DFT results

## OH-terminated amorphous Ta2O5 (4.7 OH nm⁻²), reaction O-H* + MoO2Cl2 → O-MoO2Cl* + HCl at a full inhibitor layer of trimethoxy(propyl)silane (bound by Si(nPr)(OMe)3 + H* → SiC5H13O2* + CH4O; 1.6 per nm²), less one molecule per cell,, cell footprint 1.27 nm²
HSE06-D3(BJ)//r2SCAN+rVV10 results
remark: not checked against measurements; one patch of a glass that a learned potential made; the slab has a lower form
reaction energy (from the separated reactants to the separated products): -0.17 eV